Computed values

Compound & Space group & Theory & Remark & Result \\
\hline
rocksalt argentous fluoride & - & PW91 & doubtful & electronic density of states near the Fermi level (within about 0.2 eV) 0.149 states/eV per atom \\
CePdSn & F-43m & GGA-PBEsol & - & incompressibility 95 GPa \\